According to DFT (r2SCAN), CsPS2 (space group R-3m) has a conduction-band effective mass of 0.23 mₑ. According to DFT (r2SCAN), rhombohedral NaAsS<sub>2</sub> (space group R-3m) has a conduction-band effective mass of 0.24 mₑ. At the r2SCAN+D3(BJ) level, trigonal Ga<sub>7</sub>InSe<sub>6</sub>S<sub>2</sub> (space group P3m1) shows a conduction-band effective mass of 0.19 mₑ. At the DFT (r2SCAN) level, trigonal PbRbSbBr<sub>6</sub> (space group P312) shows a conduction-band effective mass of 0.67 mₑ. At the rev-vdW-DF2 level, tetragonal SnBaN<sub>2</sub> (space group I-42d) shows a conduction-band effective mass of 0.29 mₑ. At the DFT (r2SCAN) level, CsScO2 (space group R-3m) shows a conduction-band effective mass of 0.44 mₑ. At the DFT (PBEsol) level, monoclinic ScPS<sub>2</sub> (space group Cm) shows a conduction-band effective mass of 0.44 mₑ. At the AK13 level, tetragonal Mg<sub>2</sub>GeSiAs<sub>4</sub> (space group I-4) (remark: doubtful) shows a conduction-band effective mass of 0.44 mₑ. According to DFT (r2SCAN), trigonal Cd<sub>2</sub>KCsP<sub>2</sub> (space group P-3m1) has a conduction-band effective mass of 0.08 mₑ. At the DFT (r2SCAN) level, monoclinic Mg<sub>2</sub>Ge<sub>2</sub>As<sub>3</sub>P (space group C2) shows a conduction-band effective mass of 0.13 mₑ. At the r2SCAN+D3(BJ)-ATM level, Ge3Ga3Sb3Se2S (space group P31m) shows a conduction-band effective mass of 0.20 mₑ. At the DFT (PBEsol) level, monoclinic InMgTlI<sub>2</sub>Br<sub>4</sub> (space group C2) shows a conduction-band effective mass of 0.77 mₑ. According to SCAN+rVV10, hexagonal AgCaSb (space group P6<sub>3</sub>mc) (remark: doubtful: the gap is so narrow that the bands may be inverted) has a conduction-band effective mass of 0.34 mₑ. At the DFT (r2SCAN) level, orthorhombic Zn<sub>2</sub>BeSSe<sub>2</sub> (space group Imm2) shows a conduction-band effective mass of 0.20 mₑ. At the DFT (r2SCAN) level, orthorhombic CdPb<sub>7</sub>Te<sub>8</sub> (space group Pmmm) shows a conduction-band effective mass of 0.21 mₑ. At the mBJ level, tetragonal TaSrNO<sub>2</sub> (space group P4mm) shows a conduction-band effective mass of 0.62 mₑ. According to TASK, YInSiGeO7 (space group P1) has a conduction-band effective mass of 0.48 mₑ. At the DFT (PBEsol) level, trigonal ordered AlAs<sub>0.25</sub>P<sub>0.75</sub> (space group P3m1) shows a conduction-band effective mass of 0.33 mₑ. At the DFT-LDA level, triclinic Zn<sub>2</sub>Cd<sub>2</sub>Mg<sub>2</sub>Se<sub>3</sub>S<sub>3</sub> (space group P1) shows a conduction-band effective mass of 0.15 mₑ. According to r2SCAN+D4, tetragonal cadmium gallate (space group P-42m) has a conduction-band effective mass of 0.27 mₑ. According to DFT (PBEsol), monoclinic K2AsBr5 (space group C2) (remark: doubtful) has a conduction-band effective mass of 0.72 mₑ. According to DFT (r2SCAN), hexagonal AgBa<sub>2</sub>LiP<sub>2</sub> (space group P-6m2) has a conduction-band effective mass of 0.48 mₑ. At the r2SCAN+D3(BJ) level, SrCdAsI (space group R-3m) shows a conduction-band effective mass of 0.16 mₑ. According to r2SCAN-L, orthorhombic Zn<sub>2</sub>MgSe<sub>3</sub> (space group Cmc2<sub>1</sub>) has a conduction-band effective mass of 0.16 mₑ. At the DFT (PBEsol) level, tetragonal lanthanum orthophosphate (space group I4<sub>1</sub>/a) (remark: doubtful) shows a conduction-band effective mass of 5.69 mₑ. At the DFT (r2SCAN) level, cubic PtHfSi (space group F-43m) shows a conduction-band effective mass of 1.06 mₑ. According to DFT-LDA, tetragonal Ba<sub>4</sub>SbTe<sub>2</sub>Cl (space group I4/mmm) (remark: doubtful) has a conduction-band effective mass of 0.32 mₑ. According to DFT (r2SCAN), trigonal ordered Ga<sub>0.625</sub>Al<sub>0.375</sub>P (space group P3m1) has a conduction-band effective mass of 0.33 mₑ. According to PBEsol+U, rhombohedral TiBi<sub>2</sub>CaO<sub>6</sub> (space group R3) has a conduction-band effective mass of 0.87 mₑ. At the vdW-DF level, monoclinic nickel tantalate (space group C2/m) (remark: doubtful) shows a conduction-band effective mass of 4.31 mₑ. According to TM, orthorhombic Tl<sub>2</sub>BaSe<sub>4</sub> (space group Cccm) (remark: doubtful) has a conduction-band effective mass of 0.35 mₑ. According to r2SCAN+rVV10, orthorhombic Cd<sub>2</sub>BeO<sub>3</sub> (space group Imm2) has a conduction-band effective mass of 0.20 mₑ.